[r2SCAN+rVV10 shifted to the HSE06 gap] NdYBr₃ (C2/m): zero-frequency electronic refractive index = 2.79, ion-clamped dielectric constant = 7.76, refractive index at 589 nm = 2.32, static electronic birefringence = 0.334, optical anisotropy Δn (589 nm) = 0.553, direct absorption edge (α = 1 μm⁻¹) = 1.22 eV
[r2SCAN shifted to the HSE06 gap] ZnZrNb₂O₈ (P2): zero-frequency electronic refractive index = 2.20, ion-clamped dielectric constant = 4.82, refractive index at 589 nm = 2.26, static electronic birefringence = 0.128, optical anisotropy Δn (589 nm) = 0.141, Abbe number (ν_d) = 28
[r2SCAN+rVV10 shifted to the HSE06 gap] InAlSe2 (P-1): zero-frequency electronic refractive index = 2.91, ion-clamped dielectric constant = 8.46, refractive index at 589 nm = 3.24, static electronic birefringence = 0.293, optical anisotropy Δn (589 nm) = 0.191, direct absorption edge (α = 1 μm⁻¹) = 1.58 eV
[r2SCAN+rVV10 shifted to the HSE06 gap] C₆H₁₃Cl₂CoN₅O₄ (P1̄): zero-frequency electronic refractive index = 1.73, ion-clamped dielectric constant = 3.00, refractive index at 589 nm = 1.77, static electronic birefringence = 0.256, optical anisotropy Δn (589 nm) = 0.295, Abbe number (ν_d) = 25
[r2SCAN shifted to the HSE06 gap] Li₃BaTcN₃ (R3̄): zero-frequency electronic refractive index = 3.03, ion-clamped dielectric constant = 9.16, refractive index at 589 nm = 3.02, static electronic birefringence = 0.146, optical anisotropy Δn (589 nm) = 0.047, direct absorption edge (α = 1 μm⁻¹) = 1.43 eV
[r2SCAN shifted to the HSE06 gap] Ca2ScPaN4 (P2/m): zero-frequency electronic refractive index = 2.55, ion-clamped dielectric constant = 6.53, refractive index at 589 nm = 2.78, static electronic birefringence = 0.165, optical anisotropy Δn (589 nm) = 0.217, direct absorption edge (α = 1 μm⁻¹) = 2.33 eV
[r2SCAN+U shifted to the HSE06 gap] Cs₂TlCeF₆ (Fm3̄m): zero-frequency electronic refractive index = 1.55, ion-clamped dielectric constant = 2.39, refractive index at 589 nm = 1.56, Abbe number (ν_d) = 52, direct absorption edge (α = 1 μm⁻¹) = 5.50 eV, calculated energy difference ΔE (absorption onset minus band gap) = 1.59 eV
[r2SCAN+rVV10 shifted to the HSE06 gap] K₂PaI₂Br₄ (C2/m): zero-frequency electronic refractive index = 1.77, ion-clamped dielectric constant = 3.14, refractive index at 589 nm = 1.80, static electronic birefringence = 0.045, optical anisotropy Δn (589 nm) = 0.052, Abbe number (ν_d) = 34
[r2SCAN+rVV10 shifted to the HSE06 gap] Zn(C₂NF₃)₂(AsF₆)₂ (P2₁/c): zero-frequency electronic refractive index = 1.44, ion-clamped dielectric constant = 2.07, refractive index at 589 nm = 1.45, static electronic birefringence = 0.090, optical anisotropy Δn (589 nm) = 0.095, Abbe number (ν_d) = 83
[r2SCAN+U shifted to the HSE06 gap] HgNiF₆ (R3̄): zero-frequency electronic refractive index = 1.95, ion-clamped dielectric constant = 3.80, refractive index at 589 nm = 2.07, static electronic birefringence = 0.035, optical anisotropy Δn (589 nm) = 0.047, Abbe number (ν_d) = 9.8
[r2SCAN shifted to the HSE06 gap] Ac(OH)S (P3m1): zero-frequency electronic refractive index = 2.19, ion-clamped dielectric constant = 4.80, refractive index at 589 nm = 2.28, static electronic birefringence = 0.038, optical anisotropy Δn (589 nm) = 0.062, Abbe number (ν_d) = 18
[r2SCAN+rVV10 shifted to the HSE06 gap] BaAl2Se4 (Cccm): zero-frequency electronic refractive index = 2.22, ion-clamped dielectric constant = 4.91, refractive index at 589 nm = 2.30, static electronic birefringence = 0.070, optical anisotropy Δn (589 nm) = 0.080, Abbe number (ν_d) = 20
[r2SCAN shifted to the HSE06 gap] Ba₃Hf₂ZrO₉ (P3̄m1): zero-frequency electronic refractive index = 2.02, ion-clamped dielectric constant = 4.08, refractive index at 589 nm = 2.06, static electronic birefringence = 0.000, optical anisotropy Δn (589 nm) = 0.000, Abbe number (ν_d) = 40
[r2SCAN+U+rVV10 shifted to the HSE06 gap] CoSiF6·6H2O (P-1): zero-frequency electronic refractive index = 1.42, ion-clamped dielectric constant = 2.03, refractive index at 589 nm = 1.43, static electronic birefringence = 0.015, optical anisotropy Δn (589 nm) = 0.014, Abbe number (ν_d) = 95 [observed: CoSiF6(H2O)6 (phase not stated): refractive index 1.387 (at 589 nm, along c)]
[r2SCAN+rVV10 shifted to the HSE06 gap] BaAu₂SiSe₃S (P1): zero-frequency electronic refractive index = 2.61, ion-clamped dielectric constant = 6.82, refractive index at 589 nm = 2.84, static electronic birefringence = 0.180, optical anisotropy Δn (589 nm) = 0.215, direct absorption edge (α = 1 μm⁻¹) = 2.58 eV
[r2SCAN shifted to the HSE06 gap] RbNi(CN)₂Br (I4/mmm): zero-frequency electronic refractive index = 1.77, ion-clamped dielectric constant = 3.15, refractive index at 589 nm = 1.83, static electronic birefringence = 0.042, optical anisotropy Δn (589 nm) = 0.104, Abbe number (ν_d) = 18